DFT results

Formula & Space group & Case & Functional & Remark & Isotropic ⁷⁵As hyperfine coupling a [MHz] & Axial ⁷⁵As hyperfine coupling b (A∥ = a + 2b) [MHz] \\
\hline
zinc-blende GaAs & - & substitutional vanadium on the Ga site, charge -1, spin 3/2, about C3v symmetry, nucleus: As with 3 Ga at 2.42 to 2.44 Å and 1 V at 2.51 Å, 2.51 Å from the atom with the most spin, mean of 3 alike & DD-PBE0 on HSE06 geometries & the isotropic part lacks core polarization & -41.7 & -3.40 \\
wurtzite GaN & P6$_{3}$mc & As–Mn defect pair (As$_\text{N}$–Mn$_\text{Ga}$), charge +1, spin 3/2, about Cs symmetry, nucleus: As with 1 Mn at 2.28 Å and 3 Ga at 2.30 to 2.31 Å, part of the defect, 2.28 Å from the atom with the most spin & PBEsol on HSE06 geometries & the isotropic part lacks core polarization; in a test radical the isotropic part was over 25% off the all-electron value & -25.2 & -14.4 \\
4H-SiC & P63mc & As on Si's site next to Mg on Si's site, 4H polytype, charge 0, spin 1/2, on the quasi-cubic site of Si and the quasi-cubic site of Si, about C1 symmetry, nucleus: As with 4 C at 1.86 to 1.93 Å, part of the defect, 5.01 Å from the atom with the most spin & DD-PBE0 on HSE06 geometries & the isotropic part lacks core polarization & 0.59 & 1.34 \\
zinc-blende InP & F-43m & As on In's site, charge +1, spin 1/2, about Td symmetry, nucleus: As with 4 P at 2.45 to 2.47 Å, part of the defect, 2.45 Å from the atom with the most spin & PBEsol on HSE06 geometries & the isotropic part lacks core polarization; in a test radical the isotropic part was over 25% off the all-electron value & 2636 & 0.00 \\
rutile GeO$_{2}$ & - & As–Si defect pair (As$_\text{Ge}$–Si$_\text{Ge}$), charge 0, spin 1/2, about C2v symmetry, nucleus: As with 6 O at 1.94 to 1.95 Å, part of the defect and with the most spin & r²SCAN on HSE06 geometries & this charge is never the stable one; the isotropic part lacks core polarization; in a test radical the isotropic part was over 25% off the all-electron value & 7365 & -4.03 \\